| Formula | System | Method | Remark | Result |
|---|---|---|---|---|
| a single Mg adatom at an A step (with a square microfacet) of Zn(0001) | - | RPBE | the same calculation in r2SCAN+rVV10 missed its lab check on metal adatoms | adsorption energy at the step's foot, from the free atom (negative if bound) -1.163 eV |
| the reaction Co(EtCp)* → Co(cyclo[C(CHCH3)CHCHCHCH])* + H* on Co/Si-terminated CoSi2(110) | - | rev-vdW-DF2 | - | C-H distance in the transition state (breaking bond) 1.72 Å; magnitude of the transition state's imaginary frequency (rigid slab) 632 cm-1; net Bader charge on the adsorbate in the transition state -0.87 e; zero-point correction to the forward barrier -0.23 eV |
| hydroxylated (101) face of α-cristobalite (SiO2) bearing 4.9 Q³ silanols per nm² | etch step (*O)3SiF + HF(g) + H2O(g) → (*O)2SiF2 + *OH + H2O(g) (HF breaking the Si-O back bond, with H2O as the proton's relay; biaxially strained by +2%), 1.70 nm² supercell | r2SCAN+rVV10 | this method missed its lab check on barriers; a higher saddle may lie on the way; a lower path may exist | activation barrier (from the adsorbed state) 1.14 eV; transition-state energy (relative to the separated reactants) -0.21 eV; reverse barrier (from the adsorbed products) 0.54 eV |
| gas-phase ligand exchange Ru(Me-amd)2(CO)2 + BCl3 → Ru(Me-amd)Cl(CO)2 + BCl2N(C(CH3)(NCH3))(CH3) | Me-amd: N,N'-dimethylacetamidinate | transition-state theory with Eckart tunneling on PW6B95-D3(BJ)//ωB97X-D3(BJ) | not checked against measurements; overstated, as the saddle lies below the reactants | log10 of the rate constant in cm³ molecule⁻¹ s⁻¹ (100 °C, high-pressure limit) -13.5; log10 of the rate constant in cm³ molecule⁻¹ s⁻¹ (200 °C, high-pressure limit) -14.1; log10 of the rate constant in cm³ molecule⁻¹ s⁻¹ (300 °C, high-pressure limit) -14.4; log10 of the rate constant in cm³ molecule⁻¹ s⁻¹ (400 °C, high-pressure limit) -14.6 |